Computed values

compound & symmetry & case & method & remark & hole capture barrier E$_b$ (classical, CCD, initial charge state q = 0) [eV] & Marcus activation energy for hole capture by the defect in charge state 0 [eV] \\
\hline
monoclinic ZrO$_2$ & P2$_1$/c & As replacing O, at the O site with 3 Zr neighbors (average distance 2.09 Å), spin moment 0 μB in the +1 charge state and 1 μB in the 0 charge state, with the +1 charge state in a metastable structure & DD-r2SCAN & it has rearranged away from the named sites; a lower electronic state was found; one charge is never the lowest (negative U); the carrier changes its orbital on the way; the host also self-traps holes; such barriers missed their lab check, and real ones can be far lower & 2.20 & 0.76 \\